First-principles data

HISS gives the (100) surface of YTi2Al4 [I4/mmm] (6.8 Å film) a work function of 4.5 eV. PBEsol gives a (11$\bar{2}$0) slab of SnGaTi$_{4}$ [P$\bar{6}$m2] (6.9 Å thick) a work function of 4.4 eV. optB88-vdW gives a (001) slab of Bi$_{2}$In$_{2}$Au$_{3}$ [C2/m] (17.2 Å thick) a work function of 4.1 eV. r2SCAN gives a (10$\bar{1}$0) slab of Sn$_{2}$Ga$_{3}$CoLa$_{3}$ [P$\bar{6}$2m] (19.2 Å thick) a work function of 3.1 eV. LDA predicts that a (110) slab of Ni$_{3}$Ir [P4/mmm] (7.3 Å thick) has a work function of 5.0 eV. BEEF-vdW predicts that a thin film exposing the (010) face of ordered InP$_{0.4}$Sb$_{0.6}$ (thickness ≈ 9 Å, indices referred to the ordered cell) has a work function of 4.7 eV. PBEsol gives a (100) slab of Mo$_{3}$Ti$_{4}$ [C2/m] (9.5 Å thick) a work function of 3.7 eV. HSE06 predicts that the (001) surface of Y4RhNi [C2/c] (10.1 Å film) has a work function of 2.9 eV. AM05 gives a (11$\bar{2}$0) slab of GaCuPdLa [R3m] (6.5 Å thick) a work function of 3.1 eV. PBEsol predicts that a (100) slab of CuBaSi [P4/nmm] (10.4 Å thick) has a work function of 2.8 eV. r2SCAN gives a (010) slab of Mg$_{2}$Si [Pnma] (8.3 Å thick) (remark: doubtful) a work function of 3.7 eV. r2SCAN predicts that a (010) slab of Pd$_{5}$Te [C2/m] (11.9 Å thick) has a work function of 4.5 eV. HSE06 predicts that a (110) slab of Rh$_{8}$Ti [I4/mmm] (11.4 Å thick) has a work function of 4.7 eV. r2SCAN+rVV10 predicts that a 2D sheet of ZrTe$_{2}$ [P6$_{3}$mc] (layer number N = 1) (remark: doubtful) has a work function of 4.9 eV. r2SCAN gives a (001) slab of CuNi [C2/m] (17.0 Å thick) (remark: doubtful) a work function of 4.5 eV. LDA predicts that a (110) slab of Al$_{5}$Sc$_{4}$Mg [P4/mmm] (8.9 Å thick) has a work function of 3.8 eV. mBEEF predicts that the (001) surface of MgScNi [Cmcm] (3.8 Å film) has a work function of 3.6 eV. HSE06 gives a (10$\bar{1}$0) slab of Ni$_{3}$MnMg$_{2}$ [P6$_{3}$/mmc] (12.7 Å thick) (remark: doubtful) a work function of 3.8 eV. HSE03 predicts that a sheet of BiSb2Te4 [R-3m] (2 layers) has a work function of 4.3 eV. HISS predicts that a thin film exposing the (100) face of MoTa$_{3}$ (≈9-Å-thick layer, film plane {110} in the underlying cubic frame, outermost Mo exchanged for Cr) has a work function of 4.8 eV. r2SCAN+D3(BJ) predicts that a 2D sheet of SbVS$_{4}$ [P2/m] (2-layer) has a work function of 5.8 eV. r2SCAN predicts that a (100) slab of Sn$_{2}$InAu$_{8}$ [C2/m] (22.1 Å thick) has a work function of 4.6 eV. r2SCAN gives a thin film exposing the (110) face of Ti$_{6}$C$_{5}$ (≈9-Å-thick layer) a work function of 2.6 eV. HISS gives the (100) surface of HfAsP [P4/nmm] (10.7 Å film) a work function of 4.5 eV. HSE06 predicts that a (100) slab of Mo$_{4}$Nb [I4/m] (10.6 Å thick) has a work function of 4.2 eV. PBEsol gives a (100) slab of Fe$_{4}$HfGe$_{2}$ [P4$_{2}$/mnm] (6.9 Å thick) a work function of 4.6 eV. WC predicts that a (001) slab of AuHf$_{4}$S$_{8}$ [F$\bar{4}$3m] (10.4 Å thick) has a work function of 4.8 eV. r2SCAN predicts that a Cl-on-Se substitution in a sheet of PtSe$_{2}$ (4.17% Cl doping) has a work function of 4.6 eV. LDA gives a (10$\bar{1}$0) slab of Cu$_{3}$Sc$_{3}$SiGe$_{2}$ [P$\bar{6}$2m] (5.6 Å thick) a work function of 3.4 eV. optB86b-vdW gives a (110) slab of NiRuY$_{2}$ [Fm$\bar{3}$m] (9.5 Å thick) a work function of 3.6 eV. r2SCAN predicts that the (101) surface of BaMgAu [P4/nmm] (4.0 Å film) has a work function of 3.1 eV. r2SCAN+rVV10 gives a 2D sheet of PtSnTaS$_{6}$ [Cm] (layer number N = 1) (remark: doubtful) a work function of 5.3 eV.